- HfNiIrZn (space group I-4m2): r²SCAN resistivity times mean free path along worst axis 46.8 ×10⁻¹⁶ Ω m²
- tetragonal Hg₂Sr₃ (space group P4/mbm, #127): r²SCAN resistivity times mean free path along worst axis 28.7 ×10⁻¹⁶ Ω m²
- YSc2Pt2In3 (space group Amm2): r²SCAN resistivity times mean free path along worst axis 26.3 ×10⁻¹⁶ Ω m²
- orthorhombic Ta₄TiB₆ (space group Cmmm, #65): r²SCAN resistivity times mean free path along worst axis 19.6 ×10⁻¹⁶ Ω m²